Fe$_3$Co$_3$PdNi$_5$ [Pmm2, orthorhombic] (at a pressure of 16 GPa) was studied in SOGGA, where its electronic DOS in a window of about ±0.4 eV centered on the Fermi energy equals 0.836 states/eV per atom, its spin polarization near the Fermi level equals -42.36 % and its largest on-site spin moment equals 2.751 Bohr magnetons.